DFT results

Crystal	Case	Theory	Wiberg bond order between the central Si and the leaving Sb	Central Si atomic charge (IAO) [e]	IAO charge q(Sb) of the leaving atom [e]	Bond order (Wiberg) of the nascent Si–O bond
first transition state in the aqueous oxidation of the Si-Sb bond of SiH2(OH)-SbH2 (a cluster model of antimony-doped silicon) by peracetic acid	3 further explicit waters, etchant at 1 mol/L, multistep oxidation; at this point: Si-O forms and H transfer	ωB97M-V/SMD//B3LYP-D4	0.94	0.88	0.14	0.24